DFT results

## defect chalcopyrite zinc aluminum selenide, neutral Se vacancy defect (Vac(Se)), Se-rich growth conditions
r2SCAN+rVV10 results
energy of formation: 3.6 eV

## LaP3O9 in C2221, neutral La vacancy, La-rich
r²SCAN results
energy of formation: 17.0 eV

## Ca15PoS14 in P63/mmc, neutral S vacancy, S-rich
r²SCAN results
energy of formation: 5.4 eV

## Ba5 F36 Ge1 K6 Li5 Tl1 Zn6 in Cm, #8, neutral Zn vacancy defect (Vac(Zn)), Zn-rich growth conditions
r²SCAN results
energy of formation: 0.3 eV

## half-Heusler ScPtSb in F-43m, #216, neutral Pt vacancy defect (Vac(Pt)), Pt-rich growth conditions
r²SCAN results
energy of formation: 2.4 eV

## Cd1 Cu1 Mg1 S4 Tl1 in I-4, #82, neutral Cd vacancy defect (Vac(Cd)), Cd-rich growth conditions
r2SCAN+rVV10 results
energy of formation: 2.9 eV

## CsScSe2 in P63/mmc, neutral Se vacancy, Se-rich
r2SCAN+rVV10 results
energy of formation: 4.4 eV

## HgMoSe2 in P-6m2, neutral Se vacancy, Se-rich
r2SCAN+rVV10 results
energy of formation: 3.0 eV

## Sr2MnTiO6 in P4/mmm, neutral O vacancy, O-rich
r²SCAN results
energy of formation: 2.5 eV

## Cl10 Cr2 F2 K1 Tl3 V2 in P1, #1, neutral vanadium vacancy defect (Va(V)), V-rich growth conditions
r²SCAN results
energy of formation: 0.9 eV

## As1 Ba4 La1 S16 Sr12 in I4/m, #87, neutral S vacancy defect (Vac(S)), S-rich growth conditions
r2SCAN+rVV10 results
energy of formation: 5.3 eV

## Th-Pt-Al compound ThPt5Al in P4/mmm, #123, neutral Pt vacancy defect (Vac(Pt)), Pt-rich growth conditions
r²SCAN results
energy of formation: 0.9 eV

## Cu2GeO3 in Cc, neutral O vacancy, O-rich
r²SCAN results
energy of formation: 1.7 eV

## S1 Se2 Sm1 in Cmcm, #63, neutral S vacancy defect (Vac(S)), S-rich growth conditions
r2SCAN+rVV10 results
energy of formation: 3.1 eV

## YVO4 (yttrium orthovanadate) in I41/amd, #141, neutral O vacancy defect (Va(O)), O-rich growth conditions
r²SCAN results
energy of formation: 5.7 eV

## PdSe (palladium(II) selenide) in P42/m, #84, neutral Se vacancy defect (Vac(Se)), Se-rich growth conditions
r²SCAN results
energy of formation: 3.0 eV

## Er8WMo7O24 in P1, neutral Mo vacancy, Mo-rich
r2SCAN+U results
energy of formation: 0.1 eV

## L12 ScPt3 in Pm-3m, neutral Sc vacancy, Sc-rich
r²SCAN results
energy of formation: 5.5 eV

## Y-Ni compound YNi3 in P-4m2, #115, neutral Ni vacancy defect (Vac(Ni)), Ni-rich growth conditions
r²SCAN results
energy of formation: 0.3 eV

## K8PdI6 in Fm-3m, neutral I vacancy, I-rich
r2SCAN+rVV10 results
energy of formation: 3.7 eV

## As2 Ba6 Cd2 S5 in R-3m, #166, neutral S vacancy defect (Vac(S)), S-rich growth conditions
r2SCAN+rVV10 results
energy of formation: 4.9 eV

## Bi1 La1 O2 S1 in I4mm, #107, neutral S vacancy defect (Vac(S)), S-rich growth conditions
r2SCAN+rVV10 results
energy of formation: 3.8 eV

## YHf2N2 in R-3m, neutral N vacancy, N-rich
r²SCAN results
energy of formation: 4.5 eV

## manganese iron chromium nitride (Mn5FeCr6N12) in P4mm, #99, neutral N vacancy defect (Vac(N)), N-rich growth conditions
r²SCAN results
energy of formation: 0.6 eV

## Zn2As2O7 (zinc pyroarsenate) in C2/c, #15, neutral O vacancy defect (Vac(O)), O-rich growth conditions
r²SCAN results
energy of formation: 2.1 eV

## Ag2 Cd1 Ge1 Se4 in Pc, #7, neutral Ge vacancy defect (Vac(Ge)), Ge-rich growth conditions
r2SCAN+rVV10 results
energy of formation: 3.1 eV

## titanium vanadium rhenium nitride (TiVRe10N6) in P3m1, #156, neutral N vacancy defect (Va(N)), N-rich growth conditions
r²SCAN results
energy of formation: 0.4 eV

## NiGa2 in Pmm2, neutral Ni vacancy, Ni-rich
r²SCAN results
energy of formation: 0.5 eV

## nickel tantalum oxide (Ni5Ta3O12) in R-3, #148, neutral O vacancy defect (Vac(O)), O-rich growth conditions
r²SCAN results
energy of formation: 3.8 eV

## lithium zirconium nitride (Li31Zr16N31) in P3m1, #156, neutral N vacancy defect (Vac(N)), N-rich growth conditions
r²SCAN results
energy of formation: 4.2 eV

## B3 Cs1 O9 Zn4 in P2/c, #13, neutral O vacancy defect (Vac(O)), O-rich growth conditions
r²SCAN results
energy of formation: 5.0 eV

## Ag1 As1 Ba2 Se1 in P63/mmc, #194, neutral Ag vacancy defect (Vac(Ag)), Ag-rich growth conditions
r2SCAN+rVV10 results
energy of formation: 0.5 eV